With HSE06, we obtain for NbCoSi (space group F-43m) (uniaxial strain ε = +4.5% along [111]) a calculated bandgap energy of 1.50 eV.